Sc3CuAl2, (101)-oriented slab, ~12 Å thick ({310} of the parent cubic lattice) / PBEsol / a-axis length: 3.202 Å / length of lattice vector b: 11.10 Å / average distance from each atom to its closest neighbor: 2.755 Å / thickness between the outermost atoms: 11.20 Å